DFT results

oxygen adatom on the clean MgO (100) surface, adsorbate density 0.71 nm^-2
functional: r2SCAN+rVV10
shortest bond from adsorbate O to surface Mg: 2.07 Å
shortest bond from adsorbate O to surface O: 1.51 Å